Calculated properties

Q: What does PBEsol on HSE06 geometries give for the complex formed by a strontium substitutional on hafnium and a strontium substitutional on hafnium (Sr_Hf–Sr_Hf) in HfO₂ (Pca2₁, No. 29) (charge 0, spin 1, about C1 symmetry, nucleus: O with 2 Hf at 2.02 to 2.07 Å, 1 O at 2.23 Å and 1 Sr at 2.57 Å, 3.14 Å from the atom with the most spin) (remark: the electron may be partly the host's own)?
A: The isotropic ¹⁷O hyperfine coupling a is -15.2 MHz, the axial ¹⁷O hyperfine coupling b (A∥ = a + 2b) is -33.9 MHz, the quadrupole coupling eQVzz/h of ¹⁷O is -6.94 MHz and the net spin on the atom (in its Voronoi cell) is 0.443 electrons.

Task: estimate the DD-PBE0 on HSE06 geometries result for the complex formed by a nitrogen substitutional on oxygen and lithium at an interstitial site (N_O–Liᵢ) in alpha-quartz SiO₂ (charge +1, spin 1/2, about C1 symmetry, nucleus: O with 2 Si at 1.61 to 1.62 Å, 2.65 Å from the atom with the most spin).
Answer: isotropic ¹⁷O hyperfine coupling a -10.7 MHz, axial ¹⁷O hyperfine coupling b (A∥ = a + 2b) -3.57 MHz, quadrupole coupling eQVzz/h of ¹⁷O -5.43 MHz and net spin on the atom (in its Voronoi cell) 0.018 electrons

Q: What does DD-PBE0 on HSE06 geometries give for a scandium substitutional on hafnium (Sc_Hf) in ordered Hf₀.₅Zr₀.₅O₂ (Pc, No. 7) (polar orthorhombic phase, Hf and Zr in alternate (001) planes, charge +1, spin 1, about C1 symmetry, nucleus: O with 2 Zr at 2.06 to 2.14 Å and 1 Hf at 2.15 Å, 2.68 Å from the atom with the most spin) (remark: a lower, rearranged state exists)?
A: The isotropic ¹⁷O hyperfine coupling a is -2.51 MHz, the axial ¹⁷O hyperfine coupling b (A∥ = a + 2b) is -3.98 MHz, the quadrupole coupling eQVzz/h of ¹⁷O is 0.86 MHz and the net spin on the atom (in its Voronoi cell) is 0.044 electrons.

Task: estimate the HSE result for a rhodium substitutional on aluminum (Rh_Al) in sapphire (Al₂O₃) (charge -2, spin 1, about C3 symmetry, nucleus: O with 4 Al at 1.80 to 2.08 Å, 4.25 Å from the atom with the most spin, mean of 3 alike).
Answer: isotropic ¹⁷O hyperfine coupling a -1.84 MHz, axial ¹⁷O hyperfine coupling b (A∥ = a + 2b) -0.27 MHz, net spin on the atom (in its Voronoi cell) 0.003 electrons and net p spin on the atom (in its PAW sphere) 0.002 electrons

Task: estimate the DD-PBE0 on HSE06 geometries result for a lithium substitutional on gallium (Li_Ga) in monoclinic Ga₂O₃ (charge +1, spin 3/2, on the Ga site with 4 O at a mean 1.84 Å, about Cs symmetry, nucleus: O with 1 Li at 1.93 Å and 2 Ga at 2.03 Å, with the most spin) (remark: the ground state is unsure).
Answer: isotropic ¹⁷O hyperfine coupling a -16.9 MHz, axial ¹⁷O hyperfine coupling b (A∥ = a + 2b) -45.0 MHz, quadrupole coupling eQVzz/h of ¹⁷O -14.9 MHz and net spin on the atom (in its Voronoi cell) 0.934 electrons

Q: What does r2SCAN on HSE06 geometries give for the complex formed by a fluorine substitutional on oxygen and a nitrogen substitutional on oxygen (F_O–N_O) in zircon-type HfSiO₄ (charge -1, spin 1/2, about Cs symmetry, nucleus: O with 1 Si at 1.64 Å and 2 Hf at 2.07 to 2.34 Å, 2.88 Å from the atom with the most spin, mean of 2 alike) (remark: this charge is never the stable one; in a test radical the isotropic part was over 25% off the all-electron value)?
A: The isotropic ¹⁷O hyperfine coupling a is -48.5 MHz and the axial ¹⁷O hyperfine coupling b (A∥ = a + 2b) is -9.28 MHz.

Q: What does PBEsol on HSE06 geometries give for the complex formed by a chlorine substitutional on oxygen and a tantalum substitutional on zirconium (Cl_O–Ta_Zr) in m-ZrO₂ (charge 0, spin 1, on the O site with 3 Zr at a mean 2.09 Å, about C1 symmetry, nucleus: O with 3 Zr at 2.14 to 2.29 Å and 1 Ta at 2.22 Å, 2.22 Å from the atom with the most spin)?
A: The isotropic ¹⁷O hyperfine coupling a is 1.12 MHz, the axial ¹⁷O hyperfine coupling b (A∥ = a + 2b) is 1.67 MHz, the quadrupole coupling eQVzz/h of ¹⁷O is -1.82 MHz and the net spin on the atom (in its Voronoi cell) is 0.064 electrons.

Task: estimate the HSE result for a vacancy of O in ZrSiO4 (I41/amd) (charge +1, spin 1/2, about Cs symmetry, nucleus: O with 1 Si at 1.61 Å and 2 Zr at 2.23 to 2.24 Å, 1.61 Å from the atom with the most spin) (remark: this charge is never the stable one).
Answer: isotropic ¹⁷O hyperfine coupling a -49.7 MHz, axial ¹⁷O hyperfine coupling b (A∥ = a + 2b) -13.5 MHz, quadrupole coupling eQVzz/h of ¹⁷O 3.57 MHz, field-gradient asymmetry η 0.88, net spin on the atom (in its Voronoi cell) 0.084 electrons and net s spin on the atom (in its PAW sphere) 0.006 electrons

Task: estimate the r2SCAN on HSE06 geometries result for Sc on Mg's site next to Ti on Mg's site in MgO (Fm-3m) (charge 0, spin 3/2, about C2v symmetry, nucleus: O with 6 Mg at 2.08 to 2.11 Å, 4.7 Å from the atom with the most spin, mean of 2 alike) (remark: in a test radical the isotropic part was over 25% off the all-electron value).
Answer: isotropic ¹⁷O hyperfine coupling a -0.59 MHz and axial ¹⁷O hyperfine coupling b (A∥ = a + 2b) -0.13 MHz

Q: What does r2SCAN on HSE06 geometries give for an iron substitutional on yttrium (Fe_Y) in cubic Y₂O₃ (Ia-3, No. 206) (charge -1, spin 2, on the Y site with 6 O at a mean 2.28 Å, about Ci symmetry, nucleus: O with 3 Y at 2.22 to 2.28 Å and 1 Fe at 2.30 Å, 2.3 Å from the atom with the most spin, mean of 4 alike) (remark: in a test radical the isotropic part was over 25% off the all-electron value)?
A: The isotropic ¹⁷O hyperfine coupling a is -7.80 MHz and the axial ¹⁷O hyperfine coupling b (A∥ = a + 2b) is -1.59 MHz.

Q: What does HSE give for an aluminum substitutional on germanium (Al_Ge) in alpha-quartz GeO₂ (charge 0, spin 1/2, about C1 symmetry, nucleus: O with 1 Al at 1.72 Å and 1 Ge at 1.72 Å, 2.68 Å from the atom with the most spin) (remark: HSE06, which gave the structure, may spread the hole too far)?
A: The isotropic ¹⁷O hyperfine coupling a is -15.4 MHz, the axial ¹⁷O hyperfine coupling b (A∥ = a + 2b) is -20.8 MHz, the quadrupole coupling eQVzz/h of ¹⁷O is -5.48 MHz, the field-gradient asymmetry η is 0.34, the net spin on the atom (in its Voronoi cell) is 0.123 electrons and the net s spin on the atom (in its PAW sphere) is 0.003 electrons.

Task: estimate the PBEsol on HSE06 geometries result for the complex formed by a magnesium substitutional on indium and a zinc substitutional on indium (Mg_In–Zn_In) in c-In₂O₃ (charge -1, spin 1/2, on the In site with 6 O at a mean 2.18 Å and the In site with 6 O at a mean 2.19 Å, about C1 symmetry, nucleus: O with 4 In at 2.15 to 2.25 Å, 2.71 Å from the atom with the most spin) (remark: this charge is never the stable one).
Answer: isotropic ¹⁷O hyperfine coupling a -4.36 MHz, axial ¹⁷O hyperfine coupling b (A∥ = a + 2b) -15.0 MHz, quadrupole coupling eQVzz/h of ¹⁷O -0.99 MHz and net spin on the atom (in its Voronoi cell) 0.091 electrons

Q: What does HSE give for an osmium substitutional on titanium (Os_Ti) in rutile TiO₂ (charge +3, spin 1/2, about D2h symmetry, nucleus: O with 1 Os at 1.84 Å and 2 Ti at 2.14 to 2.15 Å, 1.84 Å from the atom with the most spin, mean of 2 alike)?
A: The isotropic ¹⁷O hyperfine coupling a is 1.81 MHz, the axial ¹⁷O hyperfine coupling b (A∥ = a + 2b) is 2.26 MHz, the quadrupole coupling eQVzz/h of ¹⁷O is -1.97 MHz, the field-gradient asymmetry η is 0.03, the net spin on the atom (in its Voronoi cell) is -0.019 electrons and the net p spin on the atom (in its PAW sphere) is -0.021 electrons.